Relaxed structures from a DFT study of As on In's site in InAlP2 (P-4m2)

They can include metastable forms and reference structures, such as a clean host or a free molecule. Learned potentials proposed many of the starting structures, and made any amorphous part.

A periodic cell (Al12AsIn11P24), relaxed in HSE06:
48
Lattice="-4.0164 -8.0328 -5.6938 4.0164 -8.0328 5.6938 -8.0328 4.0164 5.6938" pbc="T T T"
Al -2.026 -10.04 -2.859
Al -6.044 -6.028 -2.852
Al -2.033 -6.031 -2.857
P -2.011 -12.052 -1.562
P -6.033 -8.034 -1.555
P -2.021 -8.037 -1.56
P -6.056 -4.017 -1.558
P -2.021 -4.017 -1.558
In -4.023 -8.032 -0.005
In -0.013 -8.035 0.002
In -8.079 -4.01 -0.015
In -4.037 -4.019 -0.017
In -0.015 -4.007 -0.012
P -0.028 -14.059 1.536
P -4.024 -10.044 1.54
P -8.052 -6.02 1.531
P -4.027 -6.022 1.538
P 0.001 -6.022 1.545
P -8.058 -2.004 1.534
P -4.033 -2.012 1.533
P -0.027 -2.005 1.535
P 0.001 -10.043 1.551
Al -6.044 -10.036 2.826
Al -2.013 -10.043 2.837
Al -6.039 -6.024 2.833
Al -2.011 -6.026 2.837
Al -6.046 -2.008 2.829
Al -2.028 -2.005 2.837
P -6.069 -12.049 4.109
P -6.034 -8.033 4.132
P -1.993 -8.035 4.134
P 2.047 -8.033 4.133
P -6.051 -4.015 4.128
P -2.012 -4.016 4.129
P -6.044 0 4.13
In -8.039 -8.04 5.683
In -4.013 -8.033 5.671
In 0.027 -8.037 5.685
In -4.031 -4.02 5.665
In -0.004 -4.019 5.684
In -4.032 0.004 5.676
P -4.024 -6.023 7.216
P -0.013 -6.028 7.231
P -4.024 -2.011 7.211
Al -6.012 -6.028 8.535
Al -2.03 -6.031 8.519
Al -6.012 -2.006 8.528
As -4.014 -4.018 11.38

A periodic cell (Al12AsIn11P24, charge -1, net moment 1 μB), relaxed in HSE06 with forces of up to 0.10 eV/Å left:
48
Lattice="-4.0164 -8.0328 -5.6938 4.0164 -8.0328 5.6938 -8.0328 4.0164 5.6938" pbc="T T T"
Al -2.039 -10.047 -2.852
Al -2.044 -6.009 -2.854
Al -6.099 -5.998 -2.842
P -2.014 -12.08 -1.579
P -6.064 -8.023 -1.563
P -2.022 -8.026 -1.572
P -2.023 -3.988 -1.565
P -6.074 -3.994 -1.544
In -8.159 -4.005 -0.072
In -0.024 -12.098 -0.014
In -4.033 -8.012 -0.038
In -0.029 -8.033 0.006
In -4.042 -4.006 -0.03
In -0.035 -3.963 -0.007
As -11.681 -4.011 0.318
P 0.002 -10.064 1.525
P -4.013 -10.025 1.491
P -8.084 -6.01 1.503
P -4.047 -6.015 1.527
P -0.004 -6.002 1.528
P -8.09 -2.009 1.504
P -4.067 -1.996 1.515
P -0.064 -14.032 1.625
P -0.064 -2.014 1.619
Al -6.039 -10.058 2.762
Al -2.013 -10.044 2.813
Al -6.073 -6.032 2.813
Al -2.02 -6.035 2.819
Al -6.081 -2.001 2.807
Al 2.01 -9.987 2.857
Al 2.008 -6.093 2.858
Al -2.087 -2.016 2.851
P -6.039 -12.065 3.957
P -6.059 -8.056 4.099
P -1.99 -8.041 4.119
P -6.077 -4.016 4.107
P -2.039 -4.034 4.131
P -6.077 0.014 4.106
P 2.187 -8.043 4.186
In 0.109 -8.054 5.597
In -4.028 -8.042 5.633
In -4.06 -4.031 5.658
In -0.006 -4.028 5.667
In -4.069 0.003 5.66
P -0.015 -6.066 7.171
P -4.053 -6.045 7.187
P -4.052 -2.012 7.187
Al -2.028 -6.032 8.446

A periodic cell (Al12AsIn11P24, charge -2), relaxed in HSE06 with forces of up to 0.13 eV/Å left:
48
Lattice="-4.0164 -8.0328 -5.6938 4.0164 -8.0328 5.6938 -8.0328 4.0164 5.6938" pbc="T T T"
P -4.037 -5.968 -3.924
Al -2.124 -10.058 -2.841
Al -2.041 -5.999 -2.752
Al -6.016 -5.987 -2.747
P -1.992 -12.049 -1.514
P -6.019 -8.038 -1.512
P -1.992 -8.048 -1.522
P -6.111 -3.971 -1.46
P -1.963 -3.994 -1.469
In 0 -12.195 0.044
In -3.997 -12.048 0.034
In -3.995 -8.027 0.02
In -8.171 -4.028 0.035
In -4.028 -3.999 0.007
In -0.014 -8.016 0.064
In -0.001 -3.847 0.134
P -0.002 -10.073 1.528
P 0.004 -1.774 1.496
P -4.02 -10.026 1.576
P -8.089 -6.042 1.583
P -4.018 -6.012 1.572
P 0.012 -5.971 1.553
P -8.079 -2.009 1.58
P -3.986 -2.014 1.594
Al -1.898 -2.012 2.837
Al -6.09 -10.074 2.863
Al -1.992 -10.041 2.854
Al -6.049 -6.043 2.853
Al -1.98 -6.018 2.863
Al -6.038 -2.025 2.85
P -6.019 -12.133 3.977
P 2.07 -8.069 4.018
P -6.06 -4.034 4.15
P -6.032 -8.054 4.155
P -1.938 -8.036 4.169
P -2.001 -4.015 4.171
P -6.075 -0.036 4.169
As -7.984 -11.383 5.133
In -3.992 -8.064 5.669
In 0.146 -8.074 5.689
In -4.029 -4.038 5.682
In -4.034 0.002 5.685
P -4.013 -6.063 7.219
P 0.051 -6.063 7.24
P -4.038 -2.017 7.203
Al -6.029 -6.087 8.517
Al -1.985 -6.126 8.487
Al -5.994 -2.005 8.565

A periodic cell (Al12AsIn11P24, charge +2), relaxed in DD-RSH-CAM:
48
Lattice="-4.0164 -8.0328 -5.6938 4.0164 -8.0328 5.6938 -8.0328 4.0164 5.6938" pbc="T T T"
Al -6.079 -6.084 -2.87
P -2.042 -11.983 -1.577
P -6.035 -4.057 -1.605
P -2.054 -4.082 -1.599
P -6.018 -8.041 -1.549
P -2.019 -8.039 -1.526
In -4.034 -12.015 0.003
In -4.03 -8.052 0.039
In -8.002 -4.036 0.027
In -4.043 -4.048 -0.012
P -0.016 -14.165 1.408
P -0.007 -1.9 1.394
P -8.006 -6.04 1.547
P -8.013 -2.009 1.527
P -4.034 -2.033 1.529
P -4.049 -10.062 1.612
P 0.021 -10.046 1.589
P -3.999 -6.03 1.558
P 0.043 -6.021 1.586
Al -10.003 -5.958 2.813
Al -5.999 -6.015 2.849
Al -1.988 -6.013 2.842
Al -10.009 -2.085 2.809
Al -6.024 -2.028 2.845
Al -2.045 -1.958 2.809
Al -6.074 -10.002 2.878
Al -2.008 -10.046 2.854
P -1.952 -8.027 4.129
P -6.023 -4.018 4.141
P -1.969 -3.975 4.082
P -6.02 -0.021 4.135
P -5.992 -8.012 4.15
P -6.148 -12.049 4.275
P 2.104 -8.033 4.271
In -8.026 -7.983 5.634
In -3.99 -3.996 5.648
In -8.047 -0.054 5.626
In -3.971 -8.028 5.684
As 4.004 -8.03 5.687
In -8.014 -4.017 5.705
In -4.017 -0.007 5.691
In -0.027 -8.012 5.776
P -4.02 -6.004 7.216
P -4.01 -2.016 7.238
P -0.066 -5.969 7.28
Al -5.978 -6.071 8.55
Al -2.086 -6.056 8.569
Al -5.966 -1.957 8.566

A periodic cell (Al12AsIn11P24, charge +1, net moment 1 μB), relaxed in DD-RSH-CAM:
48
Lattice="-4.0164 -8.0328 -5.6938 4.0164 -8.0328 5.6938 -8.0328 4.0164 5.6938" pbc="T T T"
Al -6.053 -6.062 -2.858
P -2.02 -12.024 -1.566
P -6.019 -8.045 -1.553
P -2.031 -4.055 -1.577
P -6.038 -4.043 -1.581
P -2.014 -8.046 -1.545
In -4.022 -12.04 0
In -4.02 -8.049 0.02
In -8.034 -4.029 0.01
In -4.033 -4.038 -0.01
P -0.018 -14.116 1.479
P -8.025 -6.035 1.546
P -8.03 -2.014 1.539
P -4.026 -2.028 1.54
P -0.011 -1.966 1.471
P -4.029 -10.06 1.583
P 0.017 -10.048 1.578
P -4.007 -6.032 1.553
P 0.03 -6.032 1.574
Al -10.029 -6 2.826
Al -6.013 -6.026 2.845
Al -1.994 -6.027 2.843
Al -10.034 -2.056 2.825
Al -6.028 -2.023 2.843
Al -2.026 -1.99 2.826
Al -6.051 -10.025 2.857
Al -2.004 -10.049 2.852
P -6.008 -8.029 4.143
P -1.968 -8.036 4.136
P -6.03 -4.023 4.135
P -1.986 -4.003 4.106
P -6.025 -0.015 4.135
P -6.1 -12.053 4.191
P 2.08 -8.039 4.201
In -8.026 -8.017 5.666
In -3.988 -8.037 5.684
In 0.008 -8.03 5.735
In -8.024 -4.024 5.702
In -4.004 -4.014 5.662
In -8.041 -0.033 5.659
In -4.017 -0.008 5.688
As -8.032 4.011 5.69
P -4.017 -6.018 7.225
P -4.011 -2.02 7.234
P -0.033 -6.005 7.264
Al -5.99 -6.053 8.549
Al -2.052 -6.046 8.55
Al -5.983 -1.99 8.555

A periodic cell (Al12AsIn11P24), relaxed in DD-RSH-CAM:
48
Lattice="-4.0164 -8.0328 -5.6938 4.0164 -8.0328 5.6938 -8.0328 4.0164 5.6938" pbc="T T T"
Al -2.028 -10.038 -2.861
Al -6.043 -6.03 -2.853
Al -2.035 -6.033 -2.859
P -2.011 -12.05 -1.569
P -6.031 -8.033 -1.561
P -2.021 -8.037 -1.567
P -6.058 -4.018 -1.566
P -2.021 -4.019 -1.565
In -4.022 -8.032 -0.003
In -0.014 -8.035 0.003
In -8.081 -4.01 -0.016
In -4.037 -4.019 -0.019
In -0.015 -4.006 -0.013
P -0.03 -14.067 1.535
P -4.025 -10.045 1.548
P -8.053 -6.02 1.536
P -4.027 -6.021 1.543
P -8.059 -2.004 1.539
P -4.034 -2.013 1.538
P -0.029 -1.997 1.535
P 0.003 -10.044 1.558
P 0.003 -6.021 1.552
Al -6.045 -10.037 2.828
Al -2.012 -10.043 2.838
Al -6.04 -6.024 2.834
Al -2.011 -6.026 2.837
Al -6.046 -2.008 2.83
Al -2.027 -2.003 2.836
P -6.076 -12.048 4.107
P -6.034 -8.033 4.127
P -1.99 -8.035 4.129
P 2.054 -8.033 4.132
P -6.052 -4.015 4.122
P -2.011 -4.015 4.122
P -6.044 0 4.125
In -8.039 -8.042 5.683
In -4.012 -8.033 5.671
In 0.03 -8.037 5.686
In -4.031 -4.021 5.663
In -0.004 -4.019 5.683
In -4.031 0.004 5.676
P -4.023 -6.023 7.222
P -0.015 -6.028 7.238
P -4.024 -2.013 7.215
Al -6.01 -6.027 8.538
Al -2.031 -6.029 8.522
Al -6.01 -2.007 8.53
As -4.013 -4.019 11.38

A periodic cell (Al12AsIn11P24, charge -1, net moment 1 μB), relaxed in DD-RSH-CAM:
48
Lattice="-4.0164 -8.0328 -5.6938 4.0164 -8.0328 5.6938 -8.0328 4.0164 5.6938" pbc="T T T"
Al -2.041 -10.045 -2.855
Al -2.046 -6.011 -2.857
Al -6.099 -5.999 -2.842
P -2.014 -12.079 -1.587
P -6.063 -8.023 -1.569
P -2.022 -8.025 -1.578
P -2.023 -3.989 -1.572
P -6.078 -3.994 -1.549
In -8.166 -4.005 -0.072
In -0.025 -12.1 -0.015
In -4.032 -8.012 -0.038
In -0.03 -8.033 0.007
In -4.043 -4.006 -0.031
In -0.036 -3.961 -0.008
As -11.677 -4.011 0.317
P 0.004 -10.066 1.532
P -4.014 -10.025 1.499
P -8.084 -6.01 1.508
P -4.047 -6.015 1.533
P -0.002 -6.001 1.535
P -8.09 -2.009 1.51
P -4.068 -1.995 1.52
P -0.067 -14.04 1.625
P -0.065 -2.006 1.618
Al -6.041 -10.058 2.763
Al -2.012 -10.044 2.814
Al -6.073 -6.032 2.814
Al -2.02 -6.035 2.819
Al -6.081 -2 2.808
Al -2.087 -2.014 2.849
Al 2.012 -9.985 2.861
Al 2.01 -6.095 2.862
P -6.05 -12.066 3.952
P -6.059 -8.057 4.093
P -1.986 -8.041 4.114
P -6.078 -4.015 4.101
P -2.038 -4.033 4.123
P -6.077 0.014 4.101
P 2.203 -8.043 4.191
In 0.115 -8.055 5.597
In -4.026 -8.042 5.632
In -4.06 -4.032 5.657
In -0.005 -4.027 5.667
In -4.069 0.003 5.66
P -0.016 -6.068 7.177
P -4.055 -6.045 7.193
P -4.053 -2.013 7.193
Al -2.03 -6.032 8.446

A periodic cell (Al12AsIn11P24, charge -2), relaxed in DD-RSH-CAM with forces of up to 0.13 eV/Å left:
48
Lattice="-4.0164 -8.0328 -5.6938 4.0164 -8.0328 5.6938 -8.0328 4.0164 5.6938" pbc="T T T"
P -4.038 -5.981 -3.922
Al -2.13 -10.056 -2.846
Al -2.041 -6.001 -2.751
Al -6.016 -5.988 -2.745
P -1.992 -12.046 -1.521
P -1.991 -8.05 -1.529
P -6.017 -8.04 -1.518
P -6.116 -3.97 -1.465
P -1.961 -3.996 -1.473
In -0.001 -12.2 0.043
In -3.997 -12.048 0.034
In -3.994 -8.027 0.021
In -8.176 -4.028 0.036
In -4.029 -3.999 0.005
In -0.014 -8.017 0.066
In 0 -3.841 0.137
P 0 -10.078 1.532
P 0.003 -1.752 1.487
P -4.022 -10.026 1.584
P -8.091 -6.042 1.589
P -4.018 -6.011 1.577
P 0.013 -5.969 1.56
P -8.08 -2.008 1.586
P -3.985 -2.016 1.6
Al -6.038 -2.025 2.85
Al -1.893 -2.01 2.832
Al -6.092 -10.074 2.865
Al -1.991 -10.04 2.854
Al -6.05 -6.043 2.853
Al -1.98 -6.017 2.864
P -6.027 -12.135 3.975
P 2.079 -8.07 4.018
P -6.033 -8.053 4.15
P -6.061 -4.034 4.144
P -1.933 -8.035 4.164
P -2 -4.012 4.163
P -6.078 -0.037 4.165
As -7.981 -11.385 5.137
In -3.99 -8.064 5.668
In 0.15 -8.075 5.692
In -4.029 -4.038 5.681
In -4.034 0.002 5.684
P -4.013 -6.062 7.225
P 0.051 -6.063 7.247
P -4.039 -2.018 7.208
Al -6.028 -6.088 8.519
Al -1.986 -6.128 8.489
Al -5.993 -2.004 8.568

A periodic cell (Al12AsIn11P24, charge -1, atomic moments summing to 0.4 μB), relaxed in r2SCAN:
48
Lattice="-4.0164 -8.0328 -5.6938 4.0164 -8.0328 5.6938 -8.0328 4.0164 5.6938" pbc="T T T"
Al -2.062 -10.068 -2.829
Al -6.017 -6.023 -2.764
Al -2.029 -6.026 -2.76
P -2.003 -12.085 -1.532
P -6.026 -8.052 -1.507
P -1.99 -8.065 -1.519
P -6.073 -4.006 -1.486
P -1.988 -4.01 -1.491
In -4.001 -8.038 0.023
In -8.107 -4.03 0.043
In -4.025 -4.026 0.026
In -0.017 -12.136 0.057
In 0.007 -8.042 0.059
In 0.006 -3.918 0.075
P 0.012 -1.885 1.533
P -4.007 -10.059 1.57
P -0.011 -10.068 1.57
P -8.062 -6.044 1.587
P -4.035 -6.041 1.592
P -0.004 -5.999 1.559
P -8.062 -2.028 1.602
P -4.004 -2.031 1.6
P -0.01 -14.018 1.722
Al -1.947 -2.009 2.849
Al -6.025 -10.083 2.862
Al -2.004 -10.053 2.881
Al -6.05 -6.067 2.881
Al -2.002 -6.029 2.866
Al 2.006 -6.048 2.851
Al -6.032 -2.038 2.872
P -6.018 -12.123 4.061
P 2.016 -8.081 4.065
P -6.035 -8.082 4.175
P -1.969 -8.039 4.165
P -6.035 -4.053 4.161
P -1.999 -4.021 4.158
P -6.036 -0.035 4.171
As -8.023 -11.728 5.414
In -3.997 -8.083 5.696
In 0.075 -8.084 5.709
In -4.009 -4.052 5.702
In 0.009 -4.05 5.715
In -4.021 -0.021 5.721
P -4.007 -6.074 7.24
P 0.037 -6.072 7.256
P -4.012 -2.042 7.253
Al -6.025 -6.078 8.533
Al -1.986 -6.102 8.518
